Calculated properties

- SiC [F-43m], interstitial C at the Si core of the 90° Shockley partial, Burgers vector 1/6⟨112⟩, line along ⟨110⟩, glide plane (111), core structure: glide set, with the double-period reconstruction, one defect per 12.3 Å of line: r2SCAN lowest-energy site to core center distance (q = +1) 0.3 angstrom, excess Voronoi cell volume in the defect-free core at its preferred segregation site (charge state +1) 5.4 %